Simulation summary

NbN [Fm-3m] (stretched along [111], otherwise unconstrained) was studied in r²SCAN (remark: in r2SCAN the structure is unstable, or nearly so, even before it's strained), where its bond distance r_Nb–N (bond with the largest elongation, ε_tensile = 27.5%) equals 2.326 angstrom, its bond distance r_Nb–N (bond with the largest elongation, ε_tensile = 30%) equals 2.344 angstrom, its bond distance r_Nb–N (bond with the largest elongation, ε_tensile = 32.5%) equals 2.363 angstrom, its bond distance r_Nb–N (bond with the largest elongation, ε_tensile = 35%) equals 2.384 angstrom, its bond distance r_Nb–N (bond with the largest elongation, ε_tensile = 37.5%) equals 2.406 angstrom and its bond distance r_Nb–N (bond with the largest elongation, ε_tensile = 40%) equals 2.428 angstrom.